vdW-DF-cx predicts that Sc2Mg2N [R-3m] has a density of 2.74 g/cm³, an energy above competing phases of 30 meV/atom and a states at Fermi level of 0.96 per eV per atom. r2SCAN+rVV10 predicts that monoclinic ZnV₂O₆ (101̄)/hexagonal CdSe (101̄0) has a work of separation of 0.338 J/m², a shortest distance across of 2.37 Å and an interface dipole of -0.227 eV. r2SCAN+rVV10 with HSE06 band edges gives P63mc CdBr2(0001) [4H polytype] on P63/mmc TlInS2(0001) a valence offset (film less substrate) of -3.64 eV and a conduction offset (film less substrate) of -0.540 eV. r2SCAN+rVV10 predicts that B2 VTc (100)/TiO₂ (100) [P4₂/mnm] (remark: this method failed a lab check: work of separation) has a work of separation of 2.74 J/m². DFT (r2SCAN) gives Al1 La1 O6 Sc1 Y1 [P1̄] a bulk modulus of 186 GPa. r2SCAN+rVV10 gives rock-salt MgO (100)/cubic SiC₂N₄ (100) a shortest distance across of 1.67 Å. DFT (r2SCAN) predicts that the amorphous ZrO₂/HfSi₃ interface (remark: a learned potential made the glass; this method failed a lab check: effective work function on HfO₂) has an effective work function of 3.92 eV. DFT (r2SCAN) gives Zr3Ru [P4/mmm] a strain at the best match to diamond(001) that keeps its symmetry of 8.5 %, a smallest cell that fits diamond(001) within 2% of 108 Å², a strain at the best simple match to diamond(001) that keeps its symmetry of 8.5 % and a strain at the best simple match to diamond(001) of 8.5 %.